* monoclinic AuSb4 (C2/c, #15): r2SCAN energy of formation 0.1 eV per atom
* Ta3Hf5Si8 (Pmm2): PET-OMat-S (machine-learned potential) volume 17 Å³ per atom
* orthorhombic Al2CuRu (Cmmm, #65): PET-MAD-S 1.6 (machine-learned potential) volume 13 Å³ per atom
* Sr3HfTi2O9 (P4/mmm): PBEsol mean electron mass 0.61 electron masses
* trigonal ordered In0.25Ga0.75Se0.75S0.25 (P3m1, #156), -1.2% biaxial strain in the (0001) plane: PBE+D3(BJ) volume 25 Å³ per atom
* orthorhombic B3Ni7Zn5 (Pmma, #51): PBE lattice constant a 10.96 Å, lattice constant b 2.721 Å, lattice constant c 10.74 Å
* SrSi2 (P6/mmm): PBEsol mean Fermi velocity 6.218 10⁵ m/s
* trigonal ordered Hf0.8Ti0.2S0.4Se1.6 (P3m1, #156): r²SCAN+D3(BJ) lattice constant a 3.690 Å, lattice constant c 30.51 Å, density 6.729 g/cm³, mean distance to the nearest neighbour 2.619 Å
* monoclinic Ni2O8Te3 (C2/c, #15): r2SCAN largest spin moment on one atom 1.680 μB
* cubic ordered GaSb0.75P0.25 (P-43m, #215): optB88-vdW energy of formation -0.2 eV per atom
* 4H-CSi, +1.5% biaxial strain in the (0001) plane: TASK calculated smallest direct gap 4.228 eV [experimental value: unstrained CSi (cubic, F-43m): smallest direct gap = 6.0 eV (300 K)]
* monoclinic Se2SnZn (Pm, #6): PBEsol mean distance from the Se site to its first shell of neighbours 2.618 Å